[RS-DDH] orthorhombic Pb3Ti2SnO9 (Pmm2) (remark: doubtful: the step to a band edge, which was taken from another method's bands, may not hold here): theoretical widest gap near the Fermi level = 3.629 eV, theoretical gap between filled and empty levels = 3.629 eV
[DFT (r2SCAN)] D019 Fe3Sn (P63/mmc): lattice constant a = 5.483 Å, lattice constant c = 4.346 Å [measured: a = 5.458, c = 4.361 Å (Ni3Sn type (D0_19), X-ray diffraction)]